First-principles data

| crystal | symmetry | functional | remark | result | experiment |
|---|---|---|---|---|---|
| SrCsI3 | Cmcm, No. 63 | DFT-r2SCAN | - | V/N 48.5 Å^3/atom | - |
| VTiCl2F4 | P1, No. 1 | r2SCAN+U | - | magnetic moment 0.38 μB per atom | - |
| RbNaY2Te4 | R-3m | DFT-r2SCAN | - | magnetic moment 0.00 μB per atom | - |
| Pt3KGe2 | Cmcm, No. 63 | DFT-r2SCAN | - | D_calc 10.11 g cm⁻³; E_compound − E_competing phases 36 meV atom⁻¹; E_coh per atom 4.69 eV/atom; density of states at the Fermi energy 0.38 per eV per atom | - |
| LaTeBr | Pnma, No. 62 | r2SCAN+D4 | - | reaction energy for loss of bromine as a solid 2.55 eV/atom; mass of bromine liberated in step 1 relative to initial sample mass 23.1 % | - |
| CoFeTiGe | P4/nmm, No. 129 | DFT-r2SCAN | - | V/N 12.2 Å^3/atom | - |
| PtRaO3 | P6_3mc, No. 186 | the learned potential PET-MAD | - | MLIP energy of the lowest competing structure found relative to the crystal (both relaxed with the same MLIP) 0.0 meV atom⁻¹ | - |
| MoNb2K2O9 | Cm, No. 8 | DFT-r2SCAN | - | magnetic moment 0.00 μB per atom | - |
| YSrCsCl6 | P312, No. 149 | DFT-PBE | - | V/N 39.5 Å^3/atom | - |
| Ba3As2 | P-3m1, No. 164 | DFT-PBE | - | D_calc 4.85 g cm⁻³; E_compound − E_competing phases 27 meV atom⁻¹; E_coh per atom 3.40 eV/atom | Ba3As2 (phase not stated): density = 4.1 g/cm³ (288 K) |
| SrSn2N2 | P-3m1 | DFT-r2SCAN | - | D_calc 5.96 g cm⁻³; E_compound − E_competing phases 121 meV atom⁻¹; E_coh per atom 3.85 eV/atom | - |
| BaGdCl5 | C2/c | r2SCAN+rVV10 | the magnetic order is undecided | largest atomic magnetic moment 6.96 μB; saturation magnetic polarisation Js 0.46 T; min(E_non-FM) − EFM 0.0 meV per magnetic atom | - |